Calculated properties

| Formula | Symmetry | Case | Method | Result |
|---|---|---|---|---|
| Sc2ZrRu intermetallic | Immm, #71 | 99Ru Mössbauer spectrum | DFT-r2SCAN | isomer shift against Ru metal (Ru) 0.07 mm/s; quadrupole coupling (Ru) -0.51 mm/s; field gradient Vzz (Ru) -6.58 ×10²¹ V/m²; field gradient's asymmetry (Ru) 0.95 |
| As4Ba4Si | P-43n, #218 | - | r²SCAN+rVV10 | electron density of states mass 2.5 m_e; effective density of conduction states at 300 K 1e+20 per cm³; distance to the next conduction band 0.00 eV; hole mass 1.6 m_e; hole density of states mass 6.5 m_e; effective density of valence states at 300 K 4.2e+20 per cm³ |
| BaCuGa3 intermetallic | Cmcm, #63 | - | DFT-r2SCAN | mean Bader basin volume (Ba) 25.3 Å³; mean Bader basin volume (Cu) 18.6 Å³; mean Bader basin volume (Ga) 20.8 Å³ |
| magnesium hexafluoroantimonate | P-1, #2 | - | r²SCAN+rVV10 | bulk modulus 27 GPa |
| Y3Co2Al7 intermetallic | R-3m, #166 | - | DFT-r2SCAN | nearest neighbours (Co–Al) 2.46 Å; nearest neighbours (Al–Al) 2.69 Å; nearest neighbours (Y–Co) 3.14 Å; nearest neighbours (Y–Al) 3.19 Å |
| LiOH·H2O | C2/m | - | r²SCAN+rVV10 | nearest neighbours (O–H) 0.97 Å; nearest neighbours (Li–O) 1.95 Å |
| Ta3Al2 intermetallic | P4132, #213 | - | DFT-r2SCAN | nearest neighbours (Al–Al) 2.59 Å; nearest neighbours (Ta–Al) 2.83 Å |
| lead yttrium copper telluride PbYCuTe3 | Cmcm, #63 | - | r²SCAN+rVV10 shifted to the HSE06 gap | refractive index at long wavelengths 3.47; electronic permittivity 12.1; refractive index at 589 nm 4.50; birefringence at long wavelengths 0.208; birefringence at 589 nm 0.339; onset of direct absorption at 1 per μm 1.77 eV |
| Mg2IrIn | I-4m2 | - | DFT-r2SCAN | interband ε2 (0.5 eV) 14; interband ε2 (0.75 eV) 19; interband ε2 (1 eV) 11; interband ε2 (1.25 eV) 8.5; interband ε2 (1.5 eV) 10; interband ε2 (2 eV) 17 |
| O9SiTi2Y2 | C2/m, #12 | - | DFT-HSE06 | calculated band gap 4.28 eV |
| AgIn2Sn intermetallic | P-3m1, #164 | - | DFT-r2SCAN | permittivity at 633 nm (ε1) -26; permittivity at 633 nm (ε2) 15 |
| cerium iron hydride Ce2Fe17H3 | R-3m, #166 | - | DFT-r2SCAN | magnetisation 1.75 T; spin polarisation at Fermi level -58 % |
| zinc gallium aluminum telluride ZnGaAlTe4 | I-4, #82 | - | r²SCAN+rVV10 | hole mass (in the ab plane) 0.50 m_e; hole mass (along c) 0.60 m_e |
| RbMgBi intermetallic | P4/nmm, #129 | - | r²SCAN+rVV10 shifted to the HSE06 gap | refractive index at 589 nm (across c) 3.59; refractive index at 589 nm (along c) 3.47 |
| TaFeIr2 intermetallic | P4/mmm, #123 | - | DFT-r2SCAN | wavelength (dip in reflectance) 600 nm; reflectance (dip in reflectance) 52 % |
| holmium iridium germanide Ho3Ir4Ge13 | Pm-3n, #223 | - | DFT-r2SCAN | volume 18.0 Å³ per atom |
| PtAl8 intermetallic | I4/mmm, #139 | - | DFT-r2SCAN | colour CIELAB (L*) 90; colour CIELAB (a*) 3; colour CIELAB (b*) 0.00; colour CIELAB (C*) 3 |
| Al(SH)Se | Cm | - | DFT-HSE06 | calculated band gap 3.10 eV |
| Ta4WC5 | R-3m | - | DFT-r2SCAN | mean Bader charge (Ta) 2.01 e; mean Bader charge (W) 1.70 e; mean Bader charge (C) -1.95 e |
| ordered IrGe0.5Si0.5 | P21/c, #14 | - | DFT-r2SCAN | states at the Fermi level 0.40 per eV per atom |
| Ba2MgO2Cl2 | I4/mmm | - | DFT-r2SCAN | mean Bader basin volume (Ba) 23.4 Å³; mean Bader basin volume (Mg) 5.3 Å³; mean Bader basin volume (O) 15.4 Å³; mean Bader basin volume (Cl) 29.8 Å³ |
| H6I2MgN2 | C2/m, #12 | - | DFT-HSE06 | calculated least direct gap 4.84 eV; calculated band gap with spin-orbit coupling 4.62 eV; calculated least direct gap with spin-orbit coupling 4.62 eV |
| AgCuLa2O2S2 | P-4m2, #115 | - | DFT-r2SCAN | hole mass (in the ab plane) 0.84 m_e; hole mass (along c) 2.8 m_e |
| La2NiIrZn4 intermetallic | Amm2, #38 | - | DFT-r2SCAN | volume 19.2 Å³ per atom |